Ru (space group R-3m), neutral H in an interstitial position, 36 atoms per supercell by LDA => electronic density of states near the Fermi level (within about 0.4 eV) 0.869 states/eV per atom
MgZn3Se4 (space group P-43m), Te substituting for Se, 1 in 16 by HSE06 => calculated widest gap in the density of states around E_F 2.530 eV, calculated E_LUMO − E_HOMO 2.530 eV
Al4CN2O (space group I-42m), neutral C-on-N antisite, 40-atom cell by r2SCAN => calculated widest gap in the density of states around E_F 1.748 eV, calculated E_LUMO − E_HOMO 0.555 eV
Pt2GeSi2 (space group P21/m) by PBEsol (remark: without LO-TO splitting) => highest-frequency Γ mode without LO–TO splitting 421 cm-1
GaS (space group R-3m), C replacing S, site fraction 1/14 by r2SCAN+D3(BJ) (remark: doubtful) => ⟨d_NN⟩ (dopant site, 3-fold coordination) 1.945 angstrom
TiWO4 (space group P21) by MACE-MPA-0 (machine-learned potential) => B_0 164 GPa
MnLiF4(010) surface (space group P21/c), 11.6 Å thick film by HISS => ionization potential 10.1 eV
NbInO4 (space group C2/m) by r2SCAN+rVV10 (remark: doubtful: it includes the strain energy of another functional's geometry) => ΔH_f -2.5 eV/atom